| Crystal | Space group | Method | Bulk modulus K [GPa] |
|---|---|---|---|
| CdZn3O4 | P3m1 | PET-OMAD-S (machine-learned potential) | 129 |